Simulation summary

When an atomically thin sheet of AsSBr (space group P21/m) (2L) is calculated with LDA, the ionisation energy is 6.37 eV.

When a (001) film of GeO2 (about 10 Å thick) is calculated with r²SCAN, the ionisation energy is 8.73 eV.

We ran mBEEF on the (010) surface plane of KAuCl2 (space group C2/m) (14.8 Å slab) and found that its ionisation energy is 6.41 eV.

When the (010) surface plane of Al3B2P4As (space group Cm) (7.1 Å slab) is calculated with HISS+SOC, the ionisation energy is 6.17 eV.

We ran HSE06 on the (11-20) surface of Ga4NP2As (space group P3m1) (5.6 Å film) and found that its ionisation energy is 5.82 eV.

When an atomically thin sheet of InBiS (space group C2/m) (5L) is calculated with rVV10, the ionisation energy is 4.84 eV.

When the (100) surface of BaCaTe4 (space group P4/nbm) (13.8 Å film) is calculated with HSE06, the ionisation energy is 4.89 eV.

We ran HSE12 on the (100) surface plane of Zn6S5Se (space group C2) (17.2 Å slab) and found that its ionisation energy is 6.82 eV.